Calculated properties

trigonal CrInZn2S5 (space group P3m1, No. 156) was studied in r2SCAN+rVV10, where its formation energy per atom equals -0.91 eV per atom.